When ZnCo6La12 in Im-3, #204 is calculated with r2SCAN, the local magnetic moment on Zn is 0.05 Bohr magnetons.
We ran r2SCAN+rVV10 on Sr6ZnBi2 in P-62m and found that its local magnetic moment on Zn is -0.08 Bohr magnetons.